Simulation summary

When the Sc–Sn exchange defect in ScFe6Sn6 (No. 191) (charge: 0) is calculated with r²SCAN, the site-exchange energy for two neighboring atoms is 1.72 eV.
When Al and Lu on each other's sites in L12 LuAl3 (Pm-3m) (charge: 0) is calculated with r²SCAN, the site-exchange energy for two neighboring atoms is 3.40 eV.
When the Cu–Ni exchange defect in NiRhCuZn (No. 216) (charge: 0) is calculated with r²SCAN, the site-exchange energy for two neighboring atoms is -0.22 eV.
We ran r²SCAN on the N–P exchange defect in V3PN (No. 63) (charge: 0) and found that its site-exchange energy for two neighboring atoms is 2.94 eV.
When the Cr–Mg exchange defect in Mg2CrN3 (No. 36) (charge: 0) is calculated with r²SCAN, the site-exchange energy for two neighboring atoms is 1.40 eV.
We ran r²SCAN on the B–Mg exchange defect in Mg2B25 (No. 118) (charge: 0) (remark: ends as another defect, in which an exchanged atom lies far from the site that it was given) and found that its site-exchange energy for two neighboring atoms is 3.91 eV.
We ran r²SCAN on Gd and Y on each other's sites in Gd3Y5O12 (P1) (charge: 0) and found that its site-exchange energy for two neighboring atoms is 0.00 eV.
When Al and Sc on each other's sites in ScAlO3 perovskite (Pnma) (charge: 0) is calculated with r²SCAN, the site-exchange energy for two neighboring atoms is 2.11 eV.
We ran r²SCAN on the Ni–Se exchange defect in rhombohedral trinickel diselenide (No. 155) (charge: 0) and found that its site-exchange energy for two neighboring atoms is 5.42 eV.
We ran r²SCAN on the Cd–S exchange defect in zinc-blende cadmium sulfide (No. 216) (charge: 0) and found that its site-exchange energy for two neighboring atoms is 6.15 eV.
We ran r2SCAN+rVV10 on the Hg–Zn exchange defect in ordered Hg0.25Zn0.75Se (No. 31) (charge: 0) and found that its site-exchange energy for two neighboring atoms is 0.11 eV.
We ran r²SCAN on As and Y on each other's sites in YAsSe (Pnma) (charge: 0) and found that its site-exchange energy for two neighboring atoms is 4.47 eV.
We ran r2SCAN+rVV10 on the In–Te exchange defect in ordered InTe0.5Se0.5 (No. 187) (charge: 0) (remark: ends as another defect, in which an exchanged atom lies far from the site that it was given) and found that its site-exchange energy for two neighboring atoms is 2.01 eV.
When the Ba–Nb exchange defect in cubic BaNbO3 (charge: 0) is calculated with r²SCAN (remark: ends as another defect, in which an exchanged atom lies far from the site that it was given), the site-exchange energy for two neighboring atoms is 8.05 eV.
When the Ba–Ti exchange defect in Ba2Ti6O13 (No. 12) (charge: 0) is calculated with r2SCAN+U (remark: ends as another defect, in which an exchanged atom lies far from the site that it was given), the site-exchange energy for two neighboring atoms is 4.59 eV.
When the barium–vanadium anti-site defect pair in barium pyrovanadate (Ba2V2O7) (No. 2) (charge: 0) is calculated with r²SCAN (remark: ends as another defect, in which an exchanged atom lies far from the site that it was given), the site-exchange energy for two neighboring atoms is 4.62 eV.